Calculations on Pt$_2$Co$_2$SiTi$_3$ (No. 6) with PET-OMat-S (machine-learned potential) yield a bulk modulus B$_0$ of 177 GPa.